Computed values

r²SCAN+U gives Mo2PuRbO8 (P-3m1, No. 164) a V/N of 20.5 Å^3/atom. r²SCAN+rVV10 predicts that C12H10ClF3O3 (P-1, No. 2) has a V/N of 10.3 Å^3/atom.